r2SCAN predicts that orthorhombic Sc₃AlC₄ (space group Immm, no. 71) has a mean interband ε2 from 800 to 2500 nm of 20.
r2SCAN predicts that hexagonal Ta₅Al₃B (space group P6₃/mcm, no. 193) has a mean interband ε2 from 800 to 2500 nm of 35.
r2SCAN gives orthorhombic LaCoIn₂ (space group Cmcm, no. 63) a mean interband ε2 from 800 to 2500 nm of 24.
r2SCAN gives monoclinic W₂Ni₅Pt₅ (space group C2/m, no. 12) a mean interband ε2 from 800 to 2500 nm of 63.
r2SCAN gives orthorhombic MnAl₂ (space group Cmmm, no. 65) a mean interband ε2 from 800 to 2500 nm of 42.
r2SCAN gives tetragonal Pd₅AgSb (space group P4/mmm, no. 123) a mean interband ε2 from 800 to 2500 nm of 29.
r2SCAN predicts that rhombohedral Y₃HfAl₈ (space group R3m, no. 160) has a mean interband ε2 from 800 to 2500 nm of 31.
r2SCAN predicts that monoclinic Ta₂Ni₃Pt₂ (space group C2/m, no. 12) has a mean interband ε2 from 800 to 2500 nm of 25.
r2SCAN predicts that tetragonal Nb₅Cr₄Ru (space group P4/mmm, no. 123) has a mean interband ε2 from 800 to 2500 nm of 32.
r2SCAN predicts that tetragonal La₂NiIrB₂N₂ (space group P4̄m2, no. 115) has a mean interband ε2 from 800 to 2500 nm of 15.
r2SCAN predicts that hexagonal Zr₅In₃Se (space group P6₃/mcm, no. 193) has a mean interband ε2 from 800 to 2500 nm of 30.
r2SCAN predicts that Sc4AuCBi (space group Cmcm) has a mean interband ε2 from 800 to 2500 nm of 23.
r2SCAN gives tetragonal HfPt₈ (space group I4/mmm, no. 139) a mean interband ε2 from 800 to 2500 nm of 51.
r2SCAN predicts that orthorhombic Sc₂MgRh (space group Immm, no. 71) has a mean interband ε2 from 800 to 2500 nm of 31.
r2SCAN predicts that tetragonal La₂Pd₃GaSi₄ (space group P4̄m2, no. 115) has a mean interband ε2 from 800 to 2500 nm of 25.
r2SCAN gives hexagonal Ti₄GaSnN₂ (space group P6̄m2, no. 187) a mean interband ε2 from 800 to 2500 nm of 34.
r2SCAN predicts that orthorhombic MoSnSb (space group Fddd, no. 70) has a mean interband ε2 from 800 to 2500 nm of 28.
r2SCAN predicts that orthorhombic ZrMoSi (space group Pnma, no. 62) has a mean interband ε2 from 800 to 2500 nm of 36.
r2SCAN predicts that hexagonal Ba₂Cu₆As₃ (space group P6̄2m, no. 189) has a mean interband ε2 from 800 to 2500 nm of 7.1.
r2SCAN+rVV10 gives tetragonal La₃SiN (space group P4/mbm, no. 127) a mean interband ε2 from 800 to 2500 nm of 19.
r2SCAN+rVV10 predicts that monoclinic Ag₄SbTe₄ (space group C2/m, no. 12) has a mean interband ε2 from 800 to 2500 nm of 14.
r2SCAN predicts that cubic SrAlF₆ (space group Fm3̄m, no. 225) has a mean interband ε2 from 800 to 2500 nm of 1.9.
r2SCAN predicts that ThAgSn (space group P63/mmc) has a mean interband ε2 from 800 to 2500 nm of 30.
r2SCAN gives Fe4Pd5Ag (space group P4/mmm) a mean interband ε2 from 800 to 2500 nm of 26.
r2SCAN predicts that Sm3InN (space group Pm-3m) has a mean interband ε2 from 800 to 2500 nm of 7.2.
r2SCAN gives trigonal V₃W₂Cr₄ (space group P3̄m1, no. 164) a mean interband ε2 from 800 to 2500 nm of 44.
r2SCAN gives HfAlB4 (space group Immm) a mean interband ε2 from 800 to 2500 nm of 16.
r2SCAN predicts that orthorhombic Au₅Zn₄ (space group Immm, no. 71) has a mean interband ε2 from 800 to 2500 nm of 38.
r2SCAN gives tetragonal Y₂MnCoSi₂ (space group P4̄m2, no. 115) a mean interband ε2 from 800 to 2500 nm of 25.
r2SCAN gives LaIrP (space group I41md) a mean interband ε2 from 800 to 2500 nm of 21.
r2SCAN gives tetragonal Sc₄NiAg₃ (space group P4/mmm, no. 123) a mean interband ε2 from 800 to 2500 nm of 13.
r2SCAN predicts that trigonal CoPd₃In₂Se₆ (space group P3̄m1, no. 164) has a mean interband ε2 from 800 to 2500 nm of 25.